compound  symmetry  case  theory  remark  result  observed
TbFeSi  Pnma, no. 62  -  r2SCAN  4f moments left out  maximum local magnetic moment 2.63 Bohr magnetons; net magnetization 0.00 T; Fermi-level spin polarization magnitude 0.00 %; FM stabilisation energy against the most favourable competing order -96 meV per magnetic atom  TbFeSi (PbFCl type, P4/nmm): saturation moment per atom = 1.37 μB
NiHf2O5  Cmcm  -  r2SCAN+U  -  maximum local magnetic moment 1.66 Bohr magnetons; net magnetization 0.00 T; FM stabilisation energy against the most favourable competing order -54 meV per magnetic atom  -
NbAuSn₂  P4/mbm, no. 127  -  the learned potential PET-MAD, at its own relaxed structure and not DFT's  -  equilibrium volume predicted by a machine-learned interatomic potential 20.29 Å^3/atom; formation energy ΔEf with structures relaxed and evaluated by a machine-learned interatomic potential 0.057 eV per atom; machine-learned force field energy above the hull of competing phases at MLFF-optimised geometries 202 meV per atom  -
W3BC2  P-6m2  (11-20) surface  r2SCAN  -  specific surface energy 2.9 J/m²  -